DFT results

We ran PBEsol on rescaled r2SCAN geometries on a free-standing 1.27 nm diameter [100] nanowire of cubic tungsten in Im-3m (25 atoms per period) (remark: not checked against measurements) and found that its energy ΔE above the bulk crystalline phase (T = 0 K) is 1.203 eV atom⁻¹ and its excess energy per unit nominal surface area at 0 K is 3.86 J/m2.